DFT results

Ti2NdLiO6 (Pmc21) / DFT (r2SCAN) / per-axis rms displacement of Li atoms from equilibrium at 298 K 0.125 Å / per-axis rms displacement of Nd atoms from equilibrium at 298 K 0.065 Å / per-axis rms displacement of Ti atoms from equilibrium at 298 K 0.063 Å / per-axis rms displacement of O atoms from equilibrium at 298 K 0.077 Å